First-principles data

HSE predicts that a monovacancy neighboring a substitutional Ga dopant in alpha-germanium (at the measured lattice, charge 0, spin 1/2, about Cs symmetry, nucleus: Ge with 4 Ge at 2.45 to 2.48 Å, 2.48 Å from the atom with the most spin, mean of 2 alike) (remark: sensitive to the k-mesh; rough, as it's sensitive to the k-mesh; the isotropic part lacks core polarization) has a germanium-73 hyperfine tensor eigenvalue closest to zero of -5.65 MHz, an intermediate-magnitude principal value of the ⁷³Ge hyperfine tensor of -6.51 MHz and a principal ⁷³Ge HFCC of greatest magnitude of -13.5 MHz.
HSE predicts that Hf on Ge's site next to a vacancy of Ge in α-quartz GeO2 (space group P3121) (charge -1, spin 1/2, about C1 symmetry, nucleus: Ge with 4 O at 1.70 to 1.78 Å, 4.01 Å from the atom with the most spin) (remark: the isotropic part lacks core polarization) has a germanium-73 hyperfine tensor eigenvalue closest to zero of -0.48 MHz, an intermediate-magnitude principal value of the ⁷³Ge hyperfine tensor of -0.51 MHz and a principal ⁷³Ge HFCC of greatest magnitude of -0.96 MHz.